First-principles data

Ti6Mn9Ga2Si in C222_1 by r²SCAN -> computed band gap 0.00 eV
NaTaNb2N4 in Pmma, (011) slab by r²SCAN -> WF 3.17 eV
MgMn2Rh2P4 in P21/c by r2SCAN+rVV10 -> volume per atom 13.6 Å3/atom
Ti2FeN in P4/nmm by r²SCAN -> volume per atom 11.2 Å3/atom